First-principles data

Task: estimate the DFT-HSE06 result for interstitial H near the interface of Al2O3 on As-terminated GaAs(001) (1.0 Å into the GaAs from interface 2, the lower As-terminated (001) face of GaAs against Al2O3, bonded to 1 As at charge +1, bonded to 1 As at charge -1) (remark: one site in one model).
Answer: net spin moment of the cell at charge 0 1 μ_B, length of the shortest bond formed by the H atom, with As, charge state 0 1.524 Å, q_IAO(H), charge state 0 0.00 e and highest Hirshfeld atomic spin density, on As, q = 0 0.37 μ_B

Task: estimate the DFT-HSE06 result for the H interstitial at SiO2/polar Al0.25Ga0.75N interfaces (a-SiO2, 1.0 Å from interface 1 on metal-polar Al0.25Ga0.75N(0001), 1 O neighbours for q = +1, 1 Ga neighbours for q = -1) (remark: one site in one model).
Answer: net spin moment of the cell at charge -1 0.00 μ_B, length of the shortest bond formed by the H atom, with Ga, charge state -1 1.539 Å and q_IAO(H), charge state -1 -0.10 e

Q: What does DFT-HSE06 give for near-interfacial N_i defect in a SiO2/Si3N4 stack (within amorphous SiO2, 1.2 Å off interface 1, attached to 1 N in charge state q = +3, to 3 Si in charge state q = -3) (remark: one site in one model; the defect moves or rebonds away from this site)?
A: The net spin moment of the cell at charge -2 is 1 μ_B, the length of the shortest bond formed by the N atom, with Si, charge state -2 is 1.661 Å, the q_IAO(N), charge state -2 is -1.17 e and the highest Hirshfeld atomic spin density, on N, q = -2 is 0.68 μ_B.

Q: What does DFT-HSE06 give for Ge dangling bond back-bonded to two Ge and one O near the SiO2/Ge(001) interface (0.6 Å on the germanium side of interface no. 1) (remark: one site in one model)?
A: The net spin moment of the cell at charge +1 is 0.00 μ_B, the length of the shortest bond formed by the Ge atom, with O, charge state +1 is 1.794 Å and the q_IAO(Ge), charge state +1 is 0.84 e.